Computed values

GeSi₃Sn₂ [#156], -1.5% biaxial strain parallel to (0001)
functional: r2SCAN
volume: 24.6 Å3/atom

magnesium nickel sulfide MgNi₃S₄ [#215], with the lattice vectors of MnNi₃S₄
functional: r2SCAN
remark: without LO-TO splitting
highest-frequency Γ mode without LO–TO splitting: 469 cm⁻¹

PdP2O6 [Pmna], +3% uniaxial strain along [100]
functional: MACE-MPA-0 (machine-learned potential)
remark: without LO-TO splitting
highest-frequency Γ mode without LO–TO splitting: 1099 cm⁻¹

SrCaPd2O6 [Amm2]
functional: PBEsol
formation energy per atom: -1.55 eV/atom

scandium aluminum nitride ScAlN₂ [#26], uniaxial [010] strain of +1.5%, laterally clamped
functional: TM
E(ε) − E(0): 2.250 meV per atom
applied uniaxial stress (σ > 0 for tension): 4.464 GPa

cesium sodium molybdenum chloride CsNaMoCl₆ [#149], +2.4% equibiaxial strain in (0001), other strain components zero
functional: MACE-MPA-0 (machine-learned potential)
remark: without LO-TO splitting
highest-frequency Γ mode without LO–TO splitting: 300 cm⁻¹

ruthenium zinc germanide RuZn₂Ge [#194]
functional: PBEsol
formation energy per atom: -0.11 eV/atom

sodium iridium boride NaIr₃B [#191]
functional: PET-OMAD-S (machine-learned potential)
C44: 6.38 GPa
Poisson's ratio (Voigt–Reuss–Hill average): 0.415